r²SCAN predicts that C<sub>i</sub> migration in rhombohedral perovskite LaAlO<sub>3</sub> (path: the lowest for long-range travel within one plane, charge +4) (remark: rough, as the host's stress is far from linear; a rival form or path lies close; depends on the cell's size; it may have changed its form; not checked against measurements) has a diffusion barrier for the most favourable orientation under uniaxial [100] loading, strain +1% of 2.114 eV.

r²SCAN gives Li migration by the vacancy mechanism in wurtzite ZnO [P63mc] (path: the lowest for long-range travel within one plane, on Zn's site, paired with a vacancy of Zn, charge -3) (remark: the pair may not be bound; a rival form or path lies close; a loosely converged saddle; it may have changed its form; not checked against measurements) a diffusion barrier for the most favourable orientation under uniaxial [100] loading, strain +1% of 1.043 eV.